Calculated properties

When Mn2SbO5 (No. 2) is calculated with r²SCAN, the magnetic moment is 0.87 μB/atom. When rocksalt PbSe (No. 225) (uniaxial [111] strain of -3%) is calculated with GFN1-xTB (tight binding), the energy relative to the unstrained structure is 3.501 meV atom⁻¹ and the stress along the uniaxial loading direction (positive for tension) is -1.391 GPa. When TiSiC2 (No. 186) is calculated with GGA-PBE, the average volume per atom is 11.8 Å³/atom. We ran GGA-PBE on BaSrZr2O6 (P4/mmm) and found that its calculated Eg (direct) is 3.353 eV. When Mn3Co6Ga2Ge (P-3m1) is calculated with GGA-PBE, the a is 4.044 Å, the cell parameter along the c axis is 9.906 Å, the crystallographic density Dx is 8.644 g/cm3, the mean nearest-neighbour (NN) spacing is 2.460 Å, the minimum first-shell distance around Ge is 2.450 Å and the first-shell Ge bond distance (max.) is 2.468 Å. We ran GGA-PBE on ZrMoN2 (No. 123) and found that its density of states N(E) averaged over approximately EF ± 0.2 eV is 0.634 states/eV per atom and its average Fermi velocity is 4.989 10⁵ m/s. We ran CHGNet 0.3.0 (machine-learned potential) on PdCoOSe (No. 160) and found that its bulk elastic modulus is 62 GPa. When TaNbC2 (R-3m) is calculated with r2SCAN+D3(BJ), the density of states N(E) averaged over approximately EF ± 0.2 eV is 0.324 states/eV per atom and the average Fermi velocity is 7.756 10⁵ m/s. We ran GGA-PBEsol on PtZnSi (No. 216) and found that its ΔHf is -0.44 eV atom⁻¹. When Pb2ZrHfO6 (No. 160) is calculated with SevenNet-0 (machine-learned potential), the average volume per atom is 15.0 Å³/atom. When InLiO (No. 123) is calculated with GGA-PBE (remark: doubtful: it includes the strain energy of another functional's geometry), the ΔHf is -1.08 eV atom⁻¹. When TaV2CN2 (No. 38) (-2.4% biaxial strain parallel to (001)) is calculated with r2SCAN+rVV10, the calculated band gap is 0.00 eV. When NbNiSi (No. 216) (-2.25% (111) biaxial strain, out-of-plane dimension fixed) is calculated with DFT-LDA, the density of states N(E) averaged over approximately EF ± 0.2 eV is 0.851 states/eV per atom, the average Fermi velocity is 3.369 10⁵ m/s, the energy relative to the unstrained structure is 22.62 meV atom⁻¹ and the average in-plane normal stress (+ tensile, − compressive) is -11.56 GPa. We ran GGA-PBEsol on HfTiO4 (No. 119) and found that its calculated band gap is 2.14 eV. In the lab, HfTiO4 (orthorhombic, Pbcn) shows an optical gap of 3.42 eV (film, annealed, indirect allowed transition, XPS Hf:Ti 0.38:0.62, optical absorption). When Pb3Zr2TiO9 (No. 8) (uniaxial [001] strain of +2.25%) is calculated with GLLB-SC, the calculated Eg (direct) is 4.709 eV. We ran LDA+SOC on NbTiSe3Te (No. 156) and found that its density of states N(E) averaged over approximately EF ± 0.2 eV is 0.844 states/eV per atom. When In3PSb2 (No. 139) (uniaxial [100] strain of -0.8%) is calculated with r²SCAN, the cell parameter along the c axis is 17.77 Å, the crystallographic density Dx is 6.630 g/cm3, the mean nearest-neighbour (NN) spacing is 2.828 Å, the minimum first-shell distance around Sb is 2.969 Å, the first-shell Sb bond distance (max.) is 3.203 Å and the average lateral strain is 0.261 %. We ran PET-OMAD-S (machine-learned potential) on Sc5N4P (No. 12) (uniaxial [010] strain of -1.5%) and found that its average volume per atom is 12.4 Å³/atom. We ran GGA-PBE on Pb2TeO5 (No. 15) and found that its hole effective mass mh* harmonically averaged over directions is 1.391 m_e. When 2H-BaMnO3 (No. 194) is calculated with MACE-MPA-0+D3(BJ) (machine-learned potential), the relative energy E_rel (reference: P63mc structure) is 0.41 meV atom⁻¹. We ran LAK on PbAl2TiO6 (No. 121) (remark: doubtful) and found that its hole effective mass mh* harmonically averaged over directions is 0.854 m_e. When PbMoS2Se2 (No. 8) is calculated with rev-vdW-DF2, the ΔHf is -0.33 eV atom⁻¹. When TiMnPb2Si2 (No. 12) is calculated with optB88-vdW, the magnetic moment is 0.54 μB/atom. When SnGe2O6 (No. 5) (+1% biaxial strain parallel to (010)) is calculated with MACE-MPA-0 (machine-learned potential), the energy relative to the unstrained structure is 0.642 meV atom⁻¹ and the average in-plane normal stress (+ tensile, − compressive) is 0.654 GPa.